DFT results

The oxygen interstitial in gallium mononitride (charge -1, spin 1/2, about Cs symmetry, nucleus: Ga with 4 N at 1.95 to 1.99 Å, 4.31 Å from the atom with the most spin, mean of 2 alike) was studied in DD-PBE0 on HSE06 geometries (remark: this charge is never the stable one), where its ⁶⁹Ga quadrupole coupling constant equals 12.9 MHz and its atomic spin population (Voronoi partitioning) equals 0.002 electrons.
The complex formed by aluminum at the gallium position and interstitial oxygen in β-gallium sesquioxide (charge +1, spin 1/2, on the Ga site with 6 O at a mean 2.00 Å, about C1 symmetry, nucleus: Ga with 6 O at 1.91 to 2.09 Å, 2.91 Å from the atom with the most spin) was studied in PBEsol on HSE06 geometries, where its ⁶⁹Ga quadrupole coupling constant equals -12.7 MHz and its atomic spin population (Voronoi partitioning) equals -0.002 electrons.